amorphous In-Ga oxide (In:Ga = 2:1), metal with a share of the trapped electrons at an O vacancy holding one H (charge -1; with two electrons trapped on metals); LAK ΔSCF on r2SCAN geometries (remark: not checked against measurements; a learned potential made the glass; some sites may ionize in a larger cell; most sites are probably less stable than at charge +1); scatter (1σ) of the core-level In 3d binding-energy shift (over 5 sites where that is In) 0.23 eV